[rVV10] SrFe12O19 [P63/mmc]: formation energy = -1.56 eV atom⁻¹